| formula | symmetry | system | functional | remark | result |
|---|---|---|---|---|---|
| spinel zinc thioaluminate | - | - | PBE0@PBE | - | calculated lowest direct bandgap 4.157 eV |
| indium gallium aluminum phosphide InGa3Al2P6 | Pm | +1.5% uniaxial strain along [010], other dimensions held | GW (G₀W₀@PBE) | - | calculated lowest direct bandgap 2.189 eV |
| alpha-yttrium | - | -1.5% uniaxial strain along [11-20] | DFT-PBEsol | without LO-TO splitting | highest-frequency Γ mode without LO–TO splitting 149 cm-1 |
| Bi2Te3 | - | sheet, -1% biaxial strain in its plane | PW91 | - | strain energy per atom 1.495 meV per atom; average in-plane stress (tensile positive) -0.797 N/m |
| ordered Hf0.5Ti0.5Se2 | P2_1/m | - | DFT-PBEsol | - | G_Hill 31.56 GPa; VRH-averaged elastic modulus E 82.50 GPa; ν_VRH 0.307; isotropic aggregate VP 3.988 km/s; transverse wave speed cT in a polycrystalline solid 2.104 km/s |
| IrCoNi2Al4 | Pmmm | - | DFT-r2SCAN | doubtful: it includes the strain energy of another functional's geometry | formation energy from the elements -0.7 eV/atom |
| Li2TaVO6 | R3 | - | GW (G₀W₀@PBE) | - | calculated lowest direct bandgap 4.154 eV |
| Sr3Mn2O5Br2 | I4/mmm | - | MACE-MPA-0 (machine-learned potential) | doubtful: it relaxed to a cell whose proportions differ from the given one's by over 8% | G_Hill 17.53 GPa; VRH-averaged elastic modulus E 44.13 GPa; elastic stiffness constant C11 115.6 GPa; elastic stiffness constant C12 51.54 GPa; elastic stiffness constant C13 8.30 GPa; elastic stiffness constant C33 19.42 GPa |
| HfSiCSn | P3m1 | - | DFT-PBE | - | formation energy from the elements 0.5 eV/atom |
| copper tin oxide CuSnO2 | P4mm | - | rVV10 | - | K0 40 GPa |
| ordered Mg0.5Zn0.5In2O4 | F-43m | - | BLYP | - | volume 14 Å^3/atom |
| Cs2SnPbCl6 | P4/mmm | - | PBEsol+D3(BJ) | doubtful: it includes the strain energy of another functional's geometry | formation energy from the elements -1.6 eV/atom |